{"formula": "InGaZnO4 (amorphous, low density, 5.24 g/cm³)", "case": "O atom (bonded to 1 In, 1 Ga and 1 Zn at 1.83 to 2.30 Å), defect-free, quenched sample 5", "xc": "DFT-r2SCAN", "remark": "such values missed their lab check; a learned potential made the glass", "electric quadrupole coupling constant C_Q of the O-17 nucleus [MHz]": 4.46, "quadrupolar asymmetry": 0.30}